Computed values

| formula | system | functional | remark | result |
|---|---|---|---|---|
| amorphous In-Ga oxide (In:Ga = 1:2) | In atom (neighbours O at 2.12, 2.15, 2.17, 2.19, 2.29 and 2.31 Å; nearest metal Ga at 3.15 Å), defect-free, quenched sample 3 | DFT (r2SCAN) | not checked against measurements; a learned potential made the glass | initial-state In 1s binding-energy shift (relative to its element's mean in the defect-free film) 0.24 eV |
| In-Ga-Zn oxide (amorphous, 2:3:1 metal atomic ratio) | In atom (bonded to 6 O; 2.64 Å from the defect) at an O vacancy (charge +2; the missing O was bonded to 2 In, 1 Ga and 1 Zn; nearest metals In at 2.3 Å, In at 2.6 Å, Zn at 2.7 Å, Ga at 2.7 Å and In at 3.4 Å) | DFT (r2SCAN) | not checked against measurements; a learned potential made the glass; without the cell's charged background, about 0.2 eV higher per unit of positive charge; with the core hole its sign may differ | initial-state In 1s binding-energy shift (relative to its element's mean in the defect-free film) 0.68 eV; initial-state In 1s binding-energy shift (relative to the same atom without the defect) 0.01 eV |
| amorphous In2O3 | In atom (bonded to 5 O; 3.99 Å from the defect) at an O vacancy (charge 0; the missing O was bonded to 4 In; nearest metals In at 1.7 Å, In at 2.2 Å, In at 2.3 Å, In at 2.6 Å and In at 3.8 Å) | DFT (r2SCAN) | not checked against measurements; a learned potential made the glass; it may ionize in a larger cell; includes a lasting rearrangement of the glass; with the core hole its sign may differ | initial-state In 1s binding-energy shift (relative to its element's mean in the defect-free film) 0.04 eV; initial-state In 1s binding-energy shift (relative to the same atom without the defect) -0.06 eV |
| amorphous In-Ga-Zn oxide (In:Ga:Zn = 1:2:1) | In atom (bonded to 5 O; to 6 O without the defect; 2.31 Å from the defect) at an O vacancy holding one H (charge -1; as H on metal; the missing O was bonded to 2 In and 1 Ga; nearest metals Zn at 1.6 Å, Ga at 1.7 Å, In at 2.3 Å, In at 2.5 Å and In at 3.7 Å) | DFT (r2SCAN) | not checked against measurements; a learned potential made the glass; metals trap two of the electrons, and in HSE06 such forms are almost never as stable as charge +1; without the cell's charged background, about 0.2 eV higher per unit of positive charge; with the core hole its sign may differ | initial-state In 1s binding-energy shift (relative to its element's mean in the defect-free film) 0.30 eV; initial-state In 1s binding-energy shift (relative to the same atom without the defect) 0.43 eV |
| amorphous In-Ga oxide (In:Ga = 3:1) | In atom (bonded to 5 O; 2.92 Å from the defect) at interstitial H (charge -1; as a hydroxyl; nearest metals In at 2.3 Å, In at 2.4 Å, In at 2.7 Å, In at 2.9 Å and In at 2.9 Å) | DFT (r2SCAN) | not checked against measurements; a learned potential made the glass; metals trap two of the electrons, and in HSE06 such forms are almost never as stable as charge +1; without the cell's charged background, about 0.2 eV higher per unit of positive charge; with the core hole its sign may differ | initial-state In 1s binding-energy shift (relative to its element's mean in the defect-free film) 0.59 eV; initial-state In 1s binding-energy shift (relative to the same atom without the defect) 0.33 eV |
| amorphous In-Ga oxide (In:Ga = 2:1) | In atom (bonded to 6 O; 3.07 Å from the defect) at an O vacancy holding two H (charge 0; as two H on metals; the missing O was bonded to 1 In and 2 Ga; nearest metals Ga at 1.9 Å, Ga at 2.0 Å, In at 2.5 Å, In at 3.1 Å and In at 3.3 Å) | DFT (r2SCAN) | not checked against measurements; a learned potential made the glass; with the core hole its sign may differ | initial-state In 1s binding-energy shift (relative to its element's mean in the defect-free film) 0.17 eV; initial-state In 1s binding-energy shift (relative to the same atom without the defect) -0.10 eV |
| amorphous In-Zn oxide (In:Zn = 5:1) | In atom (bonded to 6 O; 3.13 Å from the defect) at interstitial H (charge -1; as a hydroxyl; nearest metals Zn at 2.2 Å, In at 2.4 Å, In at 2.5 Å, In at 2.7 Å and In at 3.1 Å) | DFT (r2SCAN) | not checked against measurements; a learned potential made the glass; the structure isn't a minimum in HSE06; it may ionize in a larger cell; metals trap two of the electrons, and in HSE06 such forms are almost never as stable as charge +1; includes a lasting rearrangement of the glass; without the cell's charged background, about 0.2 eV higher per unit of positive charge; with the core hole its sign may differ | initial-state In 1s binding-energy shift (relative to its element's mean in the defect-free film) -0.25 eV; initial-state In 1s binding-energy shift (relative to the same atom without the defect) 0.11 eV |
| In-Ga-Zn oxide (amorphous, 3:2:1 metal atomic ratio) | In atom (with a share of the trapped electrons; neighbours O at 2.05, 2.23, 2.25 and 2.27 Å; nearest metal Ga at 2.84 Å; 1.78 Å from the defect) at an O vacancy with one H 2.0 Å away (charge -1; as H on metal; the missing O was bonded to 3 In and 1 Ga; the metals nearest to the vacant site are Ga at 1.8 Å, In at 1.8 Å, In at 2.2 Å, In at 2.4 Å and Ga at 3.8 Å) | DFT (r2SCAN) | not checked against measurements; a learned potential made the glass; it may ionize in a larger cell; metals trap two of the electrons, and in HSE06 such forms are almost never as stable as charge +1; without the cell's charged background, about 0.2 eV higher per unit of positive charge; with the core hole its sign may differ | initial-state In 1s binding-energy shift (relative to its element's mean in the defect-free film) 0.12 eV; initial-state In 1s binding-energy shift (relative to the same atom without the defect) 0.10 eV |
| amorphous InGaZnO$_4$ | In atom (bonded to 6 O; 3.83 Å from the defect) at an O vacancy with one H 2.3 Å away (charge +1; as H on metal; the missing O was bonded to 1 In, 1 Ga and 2 Zn; the metals nearest to the vacant site are Ga at 2.0 Å, Zn at 2.2 Å, Zn at 2.4 Å, In at 3.0 Å and Ga at 3.1 Å) | DFT (r2SCAN) | not checked against measurements; a learned potential made the glass; without the cell's charged background, about 0.2 eV higher per unit of positive charge; with the core hole its sign may differ | initial-state In 1s binding-energy shift (relative to its element's mean in the defect-free film) -0.21 eV; initial-state In 1s binding-energy shift (relative to the same atom without the defect) 0.26 eV |
| amorphous In-Ga-Zn oxide (In:Ga:Zn = 3:1:1) | In atom (bonded to 4 O; to 5 O without the defect; 2.57 Å from the defect) at an O vacancy holding one H (charge +1; as H on metal; the missing O was bonded to 4 In; nearest metals In at 2.1 Å, In at 2.2 Å, In at 2.6 Å, In at 2.6 Å and In at 3.7 Å) | DFT (r2SCAN) | not checked against measurements; a learned potential made the glass; without the cell's charged background, about 0.2 eV higher per unit of positive charge; with the core hole its sign may differ | initial-state In 1s binding-energy shift (relative to its element's mean in the defect-free film) 0.60 eV; initial-state In 1s binding-energy shift (relative to the same atom without the defect) 0.27 eV |
| In-Ga-Zn oxide (amorphous, 5:1:6 metal atomic ratio) | In atom (bonded to 5 O; 2.88 Å from the defect) at an O vacancy holding two H (charge +2; as one H on metal and a hydroxyl; the missing O was bonded to 1 In and 2 Zn; nearest metals Zn at 1.9 Å, Zn at 2.0 Å, In at 2.2 Å, Zn at 2.7 Å and Zn at 3.1 Å) | DFT (r2SCAN) | not checked against measurements; a learned potential made the glass; without the cell's charged background, about 0.2 eV higher per unit of positive charge; with the core hole its sign may differ | initial-state In 1s binding-energy shift (relative to its element's mean in the defect-free film) 0.38 eV; initial-state In 1s binding-energy shift (relative to the same atom without the defect) -0.24 eV |
| amorphous In-Zn mixed oxide with a molar In-to-Zn ratio of 1:2 | In atom (bonded to 6 O; 3.95 Å from the defect) at an O vacancy (charge +2; the missing O was bonded to 2 In and 2 Zn; nearest metals In at 2.2 Å, Zn at 2.2 Å, In at 2.3 Å, Zn at 2.8 Å and Zn at 3.4 Å) | DFT (r2SCAN) | not checked against measurements; a learned potential made the glass; without the cell's charged background, about 0.2 eV higher per unit of positive charge; with the core hole its sign may differ | initial-state In 1s binding-energy shift (relative to its element's mean in the defect-free film) -0.17 eV; initial-state In 1s binding-energy shift (relative to the same atom without the defect) 0.18 eV |